## orthorhombic Sb2Se3, interstitial Ag atom
DD-RSH-CAM results
remark: a lower state may be missing; a charge may not be stable; this method missed its lab check
highest stable charge: 3 e

## GaN with dual cation substitution by Zn (16.7%) and Zr (16.7%) in the layered-hexagonal (h-BN-type) phase, layers held planar, in-plane lattice fixed to that of wurtzite (0001) at -2% biaxial strain, one Ga32Zn8Zr8N48 special quasirandom structure
DFT (PBEsol) results
remark: not checked against measurements
lattice constant a: 3.202 Å
lattice constant c: 5.284 Å